Q: What does SOGGA11 give for neutral Ir_Ge in CuIrGeS4 (space group Imma, No. 74) (supercell size: 28 atoms) (remark: doubtful)?
A: The net spin moment of the cell is 0.000 μB and the largest spin moment on one atom is 0.000 μB.

Q: What does r²SCAN give for Ti_Mg in cubic Mg2Ge (substitution level 1/32)?
A: The net spin moment of the cell is 2 μB and the largest spin moment on one atom is 1.396 μB.

Task: estimate the r²SCAN result for neutral V_In in InAl2BN4 (space group P-42m, No. 111) (supercell size: 32 atoms).
Answer: net spin moment of the cell 3 μB and largest spin moment on one atom 0.477 μB

Task: estimate the r2SCAN+rVV10 result for neutral Cu_i in CsCaMnCl6 (space group C2, No. 5) (supercell size: 27 atoms) (remark: doubtful: the moment doesn't fit the electron count, so bands are partly filled on this k-mesh).
Answer: net spin moment of the cell 14.49 μB and largest spin moment on one atom 4.408 μB

Task: estimate the GGA-PBEsol result for Lu_Sr (7-fold site) in Sr4HgPb2 (space group R-3m, No. 166) (substitution level 1/16) (remark: doubtful: the moment doesn't fit the electron count, so bands are partly filled on this k-mesh).
Answer: net spin moment of the cell 0.538 μB and largest spin moment on one atom 0.032 μB

Task: estimate the r²SCAN result for a vanadium-for-W substitution in cubic double perovskite Ba2ZnWO6 (substitution level 1/4) (remark: doubtful).
Answer: net spin moment of the cell 0.998 μB

Task: estimate the r²SCAN result for Pb substituting for Sc (site 3 of 3) in B-type Sc2O3 (space group C2/m) (1 in 12).
Answer: net spin moment of the cell 0.957 μB and largest spin moment on one atom 0.191 μB

Task: estimate the GGA-PBEsol result for Ti_Sc in Mg2ScTaO6 (space group R3, No. 146) (substitution level 1/4).
Answer: net spin moment of the cell 1 μB and largest spin moment on one atom 0.570 μB

Q: What does HISS give for neutral v_V in Ta4VN5 (space group P-6m2, No. 187) (supercell size: 40 atoms)?
A: The net spin moment of the cell is 1.889 μB and the largest spin moment on one atom is 0.806 μB.

Task: estimate the mBJ result for Cd substituting for Si in HfSiO4 (space group I41/amd) (1 in 6).
Answer: net spin moment of the cell 2 μB and largest spin moment on one atom 0.592 μB

Q: What does HSE give for Si_Sb in Ca3SbBr3 (space group Pm-3m, No. 221) (substitution level 1/4) (remark: doubtful)?
A: The net spin moment of the cell is 0.250 μB and the largest spin moment on one atom is 0.127 μB.

Q: What does PBEsol+SOC give for Cu_Mn in UMnO4 (space group Imma, No. 74) (substitution level 1/4) (remark: doubtful: the moment doesn't fit the electron count, so bands are partly filled on this k-mesh)?
A: The net spin moment of the cell is 13.82 μB, the largest spin moment on one atom is 3.919 μB and the largest orbital moment on one atom, in size is 0.322 μB.